Computed values

[GGA-PBEsol] WGeSi, (010)-oriented film, thickness ≈ 8 Å, indexed as {001} in the underlying tetragonal cell: vacuum work function = 4.39 eV
[PET-MAD-S 1.6+D3(BJ) (machine-learned potential)] InSbSeTe2 (space group Pm): shear modulus (VRH average) = 15.74 GPa, isotropic Young's modulus in the Voigt–Reuss–Hill (VRH) scheme = 40.59 GPa, frequency of the highest optical mode at Γ in the computed cell = 194.4 cm^-1, ν (Hill average) = 0.289, longitudinal wave velocity of the polycrystalline aggregate = 2.885 km s⁻¹, vt (polycrystal) = 1.571 km s⁻¹
[PET-OMat-S (machine-learned potential)] AlInSb2 (space group P3m1), neutral Sb vacancy (next to 1 Al and 3 In), 36 atoms per supercell, pure elements as reference: energy of formation = 2.04 eV
[LDA (VWN)] ZrAl3, (100) film, about 8 Å thick, with Ir for the outermost Al: electronic density of states near the Fermi level (within about 0.2 eV) = 0.717 states/eV per atom
[HSE06 hybrid DFT] baddeleyite-type HfO2: calculated bandgap = 5.68 eV; vs experiment: band gap = 5.8 eV (monoclinic)
[TPSS] InAlN2 (space group P2/m): calculated bandgap = 1.68 eV; vs experiment: Al0.5In0.5N (alloy, wurtzite, P63mc): optical gap = 2.56 eV (film, sputtered on sapphire, degenerate n-type 10^20-10^21 cm-3, Burstein-Moss shifted)
[SevenNet-0 (machine-learned potential)] Sn2Ni3Sb2 (space group C2/m): K0 = 73 GPa
[GGA-PBEsol] Ti2CN (space group P4/mmm): unit-cell parameter a = 3.001 Å, unit-cell parameter c = 4.249 Å, crystal density = 5.282 g/cm3, mean nearest-neighbour (NN) spacing = 2.122 Å, minimum atomic pair distance r_min = 2.122 Å